Computed values

Fm-3m Ag(111) on P-3m1 Ge2Sb2Te5(0001), fit 2 | r2SCAN+rVV10 (remark: this method failed a lab check: work of separation) | work of interfacial separation: 0.803 J/m²
Ir(111)–ZnTiO3(10−14) interface | r2SCAN+rVV10 (remark: this method failed a lab check: a work of adhesion's change between two substrates) | work of separation (WoS): 1.48 J/m² | adhesion energy Wad (capped at twice the metal's surface energy): 1.48 J/m² | contact angle: 119 °
face-centered cubic Au(111) on top of tetragonal CuAlS2(110), lattice match 2 | r2SCAN+rVV10 (remark: this method failed a lab check: work of separation) | work of interfacial separation: 0.920 J/m²
tetragonal BaHfN2(001)/cubic InSb(100) junction | r2SCAN+rVV10 with HSE06 band edges | ΔEv (film relative to the substrate): -0.854 eV | ΔEc (film relative to the substrate): 1.20 eV